DFT results

V₄CoNi₃Cu₄ (space group P2/m) by DFT (r2SCAN) -> formation energy per atom -0.07 eV/atom
Li₄CdGe₂Te₃Se₄ (space group C2) by r2SCAN+rVV10 -> density ρ 4.41 g/cm^3, energy relative to the most stable decomposition products 20 meV atom⁻¹, cohesive energy 3.20 eV/atom
Ni₅N (space group Cmmm) by DFT (r2SCAN) -> volume 10.1 Å3/atom
BaSn₂O₅ (space group P-1) by r2SCAN for the defects, against the other code's G0W0 band edges -> p-type doping limit above the G0W0 VBM 1.91 eV